Bi3SbSeTe5 (Cm) by r2SCAN+D3(BJ) -> mean electron effective mass 0.13 m_e
Zn₅S₂Te₃ (R3m) by DFT-LDA (remark: doubtful: the gap is so narrow that the bands may be inverted) -> mean electron effective mass 0.08 m_e